* Mg_Pd in the outermost atomic layer of Pd(111): rev-vdW-DF2 height of Mg above the clean surface's top atoms 0.09 Å, displacement of Mg from the lattice site 0.09 Å, distance from Mg to the nearest Pd 2.76 Å, Bader charge of Mg 1.48 e, largest displacement of a host atom 0.04 Å
* one Mg atom filling a single Ta vacancy 1.3 Å beneath the Al-terminated (110) facet of Al3Ta: rev-vdW-DF2 height of Mg above the clean surface's top atoms -0.70 Å, displacement of Mg from the lattice site 0.56 Å, distance from Mg to the nearest Al 2.75 Å, Bader charge of Mg 1.42 e, largest displacement of a host atom 0.25 Å